Calculated properties

Q: What does DFT (r2SCAN) give for KN$_{3}$ (#166) ([1$\bar{1}$00], [11$\bar{2}$0] shear strain component = +6.75%)?
A: The calculated band gap E$_{g}$ is 4.63 eV.

Task: estimate the HSEsol result for MgCdTe2 (P4/mmm).
Answer: calculated band gap E$_{g}$ 0.00 eV

Task: estimate the rVV10 result for V$_{3}$S$_{2}$ (#139) (at 1.5 GPa).
Answer: softest optical mode frequency at q = 0 (negative if unstable) 84.62 cm⁻¹

Task: estimate the TASK result for TlSnGaF6 (P3).
Answer: m$_{e}$* 0.86 mₑ

Q: What does DFT (r2SCAN) give for ordered Sc$_{0.5}$In$_{0.5}$N (#141) (at 7.5 GPa)?
A: The softest optical mode frequency at q = 0 (negative if unstable) is 151.4 cm⁻¹, the mean κ$_{lat}$ (T = 300 K) is 19.76 W/m-K, the phonon thermal conductivity perpendicular to the c-axis at 300 K is 20.39 W/m-K, the c-axis component of the lattice thermal conductivity tensor at 300 K is 18.50 W/m-K and the directionally averaged lattice thermal conductivity at 300 K without isotope scattering is 19.78 W/m-K.

Q: What does DFT (r2SCAN) give for Ga$_{2}$ZnRu$_{3}$ (#123)?
A: The softest optical mode frequency at q = 0 (negative if unstable) is 112.7 cm⁻¹.

Task: estimate the DFT (PBEsol) result for RhB (P-6m2).
Answer: D(E) averaged from about 0.2 eV below to about 0.2 eV above E$_{F}$ 0.321 states/eV per atom, mean Fermi speed 3.297 10⁵ m/s, G$_{Hill}$ 61.23 GPa, polycrystalline Young's modulus (Hill) 171.7 GPa, elastic stiffness c11 327.4 GPa and elastic stiffness c12 297.0 GPa

Task: estimate the DFT (r2SCAN) result for Mg2Sn3S3Se2 (R-3m) (remark: without LO-TO splitting).
Answer: maximum zone-center phonon frequency (no LO-TO splitting) 301 cm⁻¹

Task: estimate the DFT (r2SCAN) result for Zr2VAl3 (R-3m) (-2.4% uniaxial strain along [0001]).
Answer: unit-cell parameter a 5.338 Å, cell length c 12.75 Å, ρ 4.978 g/cm3, average nearest-neighbour interatomic distance 2.763 Å, shortest V–neighbor distance in the first coordination shell 2.624 Å and d$_{max}$ from V to its first coordination shell 2.624 Å

Q: What does hybrid DFT (HSE06) give for Zn$_{3}$Cd$_{2}$Se$_{3}$TeS (#8)?
A: The calculated direct band gap is 1.420 eV.

Q: What does SevenNet-l3i5 (machine-learned potential) give for PdSeO$_{4}$ (#15)?
A: The average volume per atom is 17.0 A^3/atom.

Q: What does SevenNet-l3i5 (machine-learned potential) give for CuNaF$_{2}$ (#166)?
A: The G$_{Hill}$ is 10.87 GPa, the polycrystalline Young's modulus (Hill) is 29.81 GPa, the elastic stiffness c11 is 37.86 GPa, the elastic stiffness c12 is 23.61 GPa, the elastic stiffness c13 is 35.41 GPa and the elastic stiffness c33 is 159.4 GPa.

Task: estimate the MN15 result for GaIn$_{3}$P$_{2}$Sb$_{2}$ (#5) (+3% (100) biaxial strain, out-of-plane dimension fixed) (remark: doubtful: the run may have ended in a false, metastable or unconverged electronic or spin state).
Answer: calculated direct band gap 0.432 eV

Task: estimate the DFT (r2SCAN) result for Ti$_{2}$Si$_{3}$ (#194).
Answer: ρ 3.609 g/cm3, average nearest-neighbour interatomic distance 2.491 Å, unit-cell parameter a 3.594 Å, cell length c 14.81 Å and average of the 8 shortest interatomic distances from the Ti site 2.674 Å

Q: What does hybrid DFT (HSE06) give for SnCdLi$_{2}$S$_{3}$Se (#8)?
A: The formation energy per atom is -0.96 eV atom⁻¹.

Task: estimate the r2SCAN+D3(BJ) result for Cs$_{2}$SiCl$_{4}$Br$_{2}$ (#139) (remark: doubtful: it includes the strain energy of another functional's geometry).
Answer: formation energy per atom -1.76 eV atom⁻¹